Calculated properties

Calculations on an isolated sheet of Zr3VS8 (R-3m) (2-layer) with v2-sregTM yield a density of states within about 0.2 eV of the Fermi level of 0.297 states/eV per atom, a spin polarisation near the Fermi level of 99.41 % and a largest spin moment on one atom of 1.062 μB.
With DFT (r2SCAN), we obtain for the (111) RhIn2 surface (Fm-3m) (thickness t = 14.5 Å) (remark: doubtful) a density of states within about 0.2 eV of the Fermi level of 0.574 states/eV per atom.
With r2SCAN+D3(BJ)-ATM, we obtain for the (110) surface of Y3ScAl4 (P4/mmm) (9.9 Å film) a density of states within about 0.2 eV of the Fermi level of 0.534 states/eV per atom.
Calculations on CrB-type ScSi (Cmcm) with DFT (r2SCAN) yield a density of states within about 0.2 eV of the Fermi level of 0.483 states/eV per atom and a mean Fermi velocity of 4.621 10⁵ m/s.
With DFT-PBEsol, we obtain for the (100) VRh2Ga surface (I4/mmm) (thickness t = 3.9 Å) a density of states within about 0.2 eV of the Fermi level of 0.889 states/eV per atom, a spin polarisation near the Fermi level of -17.33 % and a largest spin moment on one atom of 0.634 μB.
Calculations on the (101) Nb5S4 surface (I4/m) (thickness t = 6.2 Å) with AM05 yield a density of states within about 0.2 eV of the Fermi level of 0.591 states/eV per atom.
Calculations on the (11-20) La6Co2Pd surface (P-31m) (thickness t = 3.5 Å) with HSE12s (remark: doubtful) yield a density of states within about 0.2 eV of the Fermi level of 1.057 states/eV per atom.
With PBEsol+D3(BJ), we obtain for AgCuS6 (C2/m) a density of states within about 0.2 eV of the Fermi level of 0.343 states/eV per atom.
With DFT (r2SCAN), we obtain for the (100) TaMo3 surface (C2/m) (thickness t = 4.7 Å) a density of states within about 0.2 eV of the Fermi level of 1.146 states/eV per atom.
With hybrid DFT (HSE06), we obtain for the (001) Zr2RhAu6 surface (C2/m) (thickness t = 12.5 Å) a density of states within about 0.2 eV of the Fermi level of 0.406 states/eV per atom.
Calculations on the (111) Ni6In2N surface (Fm-3m) (thickness t = 4.3 Å) with DFT-PBEsol yield a density of states within about 0.2 eV of the Fermi level of 0.898 states/eV per atom.
With hybrid DFT (HSE06), we obtain for the (010) Y3Ni2Si2 surface (Immm) (thickness t = 8.1 Å) a density of states within about 0.2 eV of the Fermi level of 0.562 states/eV per atom.
Calculations on a (100) film of Ta2WMo6 (about 12 Å thick (on the ordered crystal's own axes), with Ti for the outermost Mo) with DFT-PBEsol yield a density of states within about 0.2 eV of the Fermi level of 0.748 states/eV per atom.
With hybrid DFT (HSE06), we obtain for CaMg2Cu2 (C2/m) a density of states within about 0.2 eV of the Fermi level of 0.359 states/eV per atom.
With hybrid DFT (HSE06), we obtain for a (010) slab of La5RuSn2 (thickness t ≈ 12 Å (ordered-cell indices), Lu substitution at the outermost La sites) a density of states within about 0.2 eV of the Fermi level of 0.832 states/eV per atom.
Calculations on the (001) Ni8ZnSi2 surface (Immm) (thickness t = 15.8 Å) with DFT (LDA) yield a density of states within about 0.2 eV of the Fermi level of 0.937 states/eV per atom.
With DFT-PBEsol, we obtain for the (110) SrCa2Zn3 surface (P4/mmm) (thickness t = 5.2 Å) a density of states within about 0.2 eV of the Fermi level of 0.707 states/eV per atom.
With DFT-PBEsol, we obtain for the (11-20) NbCu2 surface (P6/mmm) (thickness t = 4.2 Å) a density of states within about 0.2 eV of the Fermi level of 1.231 states/eV per atom.
Calculations on Sc3RuGa2Al3 (P-62m) with DFT-PBEsol yield a density of states within about 0.2 eV of the Fermi level of 0.563 states/eV per atom, a shear modulus (Hill average) of 67.70 GPa, a Young's modulus (Hill average) of 167.5 GPa, an elastic constant C11 of 180.5 GPa, an elastic constant C12 of 60.28 GPa and an elastic constant C13 of 73.09 GPa.
With optB86b-vdW, we obtain for Hf3Ti3Ge2Si (P-62m) a density of states within about 0.2 eV of the Fermi level of 0.532 states/eV per atom.
Calculations on the (10-10) Mg3RhAg2 surface (P-3m1) (thickness t = 7.8 Å) with hybrid DFT (HSE06) (remark: doubtful) yield a density of states within about 0.2 eV of the Fermi level of 0.297 states/eV per atom.
With DFT-PBEsol, we obtain for a (101) slab of RhSn2 (≈11 Å thick, Sn → Ga substitution at the outermost Sn sites) a density of states within about 0.2 eV of the Fermi level of 0.535 states/eV per atom.
Calculations on a (11-20) slab of Zr3O (≈11 Å thick, Zr → Hf substitution at the outermost Zr sites) with DFT-PBEsol yield a density of states within about 0.2 eV of the Fermi level of 0.806 states/eV per atom.
Calculations on the (010) IrIn3 surface (Pnma) (thickness t = 4.2 Å) with DFT (r2SCAN) yield a density of states within about 0.2 eV of the Fermi level of 0.720 states/eV per atom.
Calculations on the (11-20) Ni2Au3CuSn6 surface (P-31m) (thickness t = 7.2 Å) with HSE12 yield a density of states within about 0.2 eV of the Fermi level of 0.383 states/eV per atom.
Calculations on HoCuAs2 (P4/nmm) with hybrid DFT (HSE06) yield a density of states within about 0.2 eV of the Fermi level of 0.173 states/eV per atom, a spin polarisation near the Fermi level of 4.93 % and a largest spin moment on one atom of 4.016 μB.
With WC, we obtain for the (10-10) Sc3Ru3Ge2Si surface (P-62m) (thickness t = 12.0 Å) a density of states within about 0.2 eV of the Fermi level of 0.526 states/eV per atom.
Calculations on the (10-10) RuAl6Si2 surface (P-62m) (thickness t = 11.7 Å) with HISS yield a density of states within about 0.2 eV of the Fermi level of 0.145 states/eV per atom.
With DFT-PBEsol, we obtain for a (001) slab of Ba2PdGa2 (thickness t ≈ 11 Å (ordered-cell indices), Al substitution at the outermost Ga sites) a density of states within about 0.2 eV of the Fermi level of 0.796 states/eV per atom.
With vdW-DF3-opt1, we obtain for the (11-20) surface of NbMoRuC (P-6m2) (4.5 Å film) a density of states within about 0.2 eV of the Fermi level of 0.856 states/eV per atom.
With DFT (LDA), we obtain for the (001) Ti3Cu2Al4 surface (C2/m) (thickness t = 20.3 Å) a density of states within about 0.2 eV of the Fermi level of 0.628 states/eV per atom.
Calculations on the (100) surface of Ni2GaGe2 (Pmmn) (8.0 Å film) with r2SCAN+rVV10 yield a density of states within about 0.2 eV of the Fermi level of 0.375 states/eV per atom.